Calculated properties

Q: What does HSE06+D3(BJ) give for Ga3SbSe6 (P2_1/m, No. 11)?
A: The calculated electronic band gap is 1.4 eV.

Q: What does PET-OMat-S (machine-learned potential) give for HfMo4N4 (I4/m)?
A: The heat of formation is -0.5 eV/atom.

Q: What does r2SCAN+rVV10 give for Al4Co5Cu (P4/mmm, No. 123) (under 2.5 GPa pressure)?
A: The density of electronic states g(E) within roughly 0.2 eV on either side of the Fermi level is 0.566 states/eV per atom, the near-E_F spin polarization is -53.99 % and the highest spin magnetic moment among all atomic sites is 1.020 μ_B.

Task: estimate the HSE06 result for C6HfMo2W4Zr (Pm, No. 6).
Answer: calculated electronic band gap 0.0 eV

Q: What does HSE03 give for In2N5Sc3 (Immm, No. 71)?
A: The calculated electronic band gap is 1.9 eV.

Q: What does r²SCAN give for CdHgTe4Zn2 (Pm, No. 6) (-2.4% biaxial strain parallel to (001))?
A: The electron band mass is 0.09 m_e.

Q: What does PBEsol give for Cd2HgS3 (P3m1)?
A: The calculated electronic band gap is 0.3 eV.

Task: estimate the r²SCAN result for Ni5Co2Sn (I4/mmm) (at 5 GPa).
Answer: magnetic moment 0.7 μB/atom

Q: What does SevenNet-0 (machine-learned potential) give for Cu2CdSiSe2Te2 (C2)?
A: The isotropic shear modulus μ (Hill approximation) is 11.77 GPa, the Young's modulus E in the Hill approximation is 32.66 GPa, the ν (Hill average) is 0.388, the v_L (polycrystal) is 3.420 km/s, the isotropic aggregate V_S is 1.465 km/s and the elastic Debye temperature θ_D is 166.9 K.

Q: What does PBEsol give for AgV7 (Im-3m, No. 229)?
A: The volume per atom is 13 Å³/atom.

Q: What does PBEsol give for CoNiPd2Sb8 (P-1, No. 2) (-0.75% biaxial strain parallel to (001))?
A: The density of electronic states g(E) within roughly 0.4 eV on either side of the Fermi level is 0.451 states/eV per atom, the ΔE vs. the undeformed cell is 1.506 meV/atom and the average in-plane stress (σ_xx + σ_yy)/2 (tensile > 0) is -1.593 GPa.

Q: What does PBEsol give for C4Si (R3m, No. 160) (uniaxial [0001] strain of -1.2%)?
A: The m_h* (harmonic average over directions) is 0.555 m_e, the ΔE vs. the undeformed cell is 2.910 meV/atom and the longitudinal stress in uniaxial tension (+) or compression (−) is -10.23 GPa.

Task: estimate the SevenNet-0 (machine-learned potential) result for Al4MnNi2 (R-3m, No. 166).
Answer: isotropic shear modulus μ (Hill approximation) 42.21 GPa, Young's modulus E in the Hill approximation 113.5 GPa, C11 181.9 GPa, C12 97.33 GPa, C13 83.05 GPa and C33 207.5 GPa

Q: What does HISS give for SSc4Te5 (C2/m, No. 12)?
A: The calculated electronic band gap is 0.0 eV.

Task: estimate the SevenNet-0 (machine-learned potential) result for Mg3Se4Sn3Te2 (C2/m, No. 12).
Answer: lowest zone-centre optic mode frequency (negative when imaginary) -62.14 1/cm

Task: estimate the r²SCAN result for CdO5RhSr2 (Immm, No. 71) (-2.25% biaxial strain parallel to (001)).
Answer: distance from cadmium to the furthest atom in its first coordination sphere 2.895 Å and strain perpendicular to the (001) plane 1.213 %

Q: What does rSCAN give for Br4CdTi2 (C2/m, No. 12) (remark: doubtful: it includes the strain energy of another functional's geometry)?
A: The heat of formation is -1.1 eV/atom.

Task: estimate the PBEsol result for Y3Ru2In (P4/mmm) (+2% uniaxial strain along [100]).
Answer: calculated electronic band gap 0.0 eV

Task: estimate the r²SCAN result for Cd2GeN4Si (I-42m, No. 121) (+1.5% biaxial strain parallel to (001)).
Answer: calculated electronic band gap 0.7 eV

Task: estimate the HISS result for C8H6Se2 (P21/c).
Answer: calculated smallest valence-to-conduction band gap at the same k-point 3.479 eV

Task: estimate the r²SCAN result for CsS2Sc (P6_3/mmc, No. 194).
Answer: isotropic shear modulus μ (Hill approximation) 30.78 GPa, Young's modulus E in the Hill approximation 76.73 GPa, C11 90.67 GPa, C12 30.47 GPa and C13 25.97 GPa

Q: What does SevenNet-0+D3(BJ) (machine-learned potential) give for Ba3O9Sc4 (R-3, No. 148) (remark: doubtful)?
A: The heat of formation is -3.4 eV/atom.

Q: What does WC give for C2Ca (P-1, No. 2)?
A: The lowest zone-centre optic mode frequency (negative when imaginary) is 226.6 1/cm.

Task: estimate the PBEsol result for Mn3Fe2Pd (P3m1) (remark: not the ground state; doubtful).
Answer: isotropic aggregate V_S 3.697 km/s and elastic Debye temperature θ_D 547.6 K